Formula & Symmetry & System & Method & Remark & Result \\
\hline
rhombohedral perovskite LaNiO$_3$ & - & Si$_{\mathrm{Ni}}$, 1 in 8 & r²SCAN+rVV10 & doubtful & spin polarisation near the Fermi level 70.17 % \\
CrPt$_4$Cu$_3$ & No. 12 & Ni$_{\mathrm{Cu}}$ (next to 4 Cr and 8 Pt), 1 in 12 & GGA-PBEsol & doubtful: the average over energy may be far from the value at the Fermi level itself, and can even change the other way & spin polarisation near the Fermi level 27.02 % \\
Ti$_3$VC$_2$ & No. 194 & W$_{\mathrm{V}}$, 1 in 8 & GGA-PBEsol & - & spin polarisation near the Fermi level 1.25 %; net spin magnetisation per cell 0.980 μB; largest local magnetic moment (spin contribution) 0.325 μB \\
IrPd$_7$ & No. 225 & Co$_{\mathrm{Ir}}$, 1 in 4 & r²SCAN+rVV10 & - & spin polarisation near the Fermi level -26.09 %; net spin magnetisation per cell 14.69 μB; largest local magnetic moment (spin contribution) 2.332 μB \\